Calculated properties

compound; symmetry; system; theory; remark; result
Mg3P2 (magnesium phosphide); P-3m1, No. 164; (11-20) face, thickness t = 12.4 Å; DFT (r2SCAN); doubtful: it includes the strain energy of another functional's geometry; γ_surf 0.97 J/m2
diamond cubic Si; Fd-3m; (111) surface, 15.7 Å film, hydrogen-capped; DFT (r2SCAN); -; conduction band minimum below the vacuum level 3.77 eV
AuCuSb2; -; (10-10) film, about 11 Å thick; DFT (PBE); -; work function φ 4.34 eV
BaPbSn2O6; Fm-3m, No. 225; -; DFT (PBEsol); -; V/N 13.8 Å³ per atom
InAlNSb(11-20); P3m1, No. 156; thickness t = 9.7 Å; DFT (r2SCAN); -; γ_surf 0.15 J/m2
Ga3AlAs4; Pm, No. 6; -; DFT (PBEsol); -; mh* (harmonic average over directions) 0.126 m_0
MnFe6Co; P4/mmm, No. 123; Ir-on-Co substitution (Ir_Co), 1 in every 4 substituted; DFT (r2SCAN); doubtful: it includes the strain energy of another functional's geometry; substitution energy E_sub -0.19 eV
La2ScTiO6; I4/m; -; DFT (PBE); -; "DOS near EF (about ±0.4 eV) 0.349 states/eV per atom; spin polarization around the Fermi energy 61.65 %; largest on-site spin moment 0.455 μB"
SnTaVS6; P312; sheet, 1 layer; PBE+D3(BJ); -; E_f -0.69 eV per atom
VAsO5 (vanadyl arsenate); P-1, No. 2; 2D sheet, 1-layer; LDA+U; -; computed lowest direct band-gap energy E_dir 1.829 eV
SnC (tin carbide); P63mc, No. 186; (0001) biaxial strain, ε∥ = +0.8%; DFT (PBEsol); -; "unit-cell edge length a 3.585 Å; unit-cell edge length c 11.60 Å"
CeSn3; Pm-3m; (111) surface, 10.9 Å film; DFT (PBE); -; work function φ 3.77 eV